DFT results

rhombohedral WRu3Si4 (space group #146), strained +1.5% in shear between [11-20] and [1-100] by r2SCAN+SOC -> calculated E_gap 0.00 eV
rhombohedral Ba2AuAs (space group #160) by LDA -> electron band mass 0.32 mₑ